Computed values

polar Pca2₁ phase of HfO2 with 3.12 cat.% Sr and 6.25 cat.% Ta, fully relaxed Hf29Ta2SrO64 supercell, one special quasi-random structure / r²SCAN+rVV10 (remark: not checked against measurements) / arithmetic mean of the Voigt and Reuss bulk moduli: 220 GPa / Hill-averaged shear modulus: 116 GPa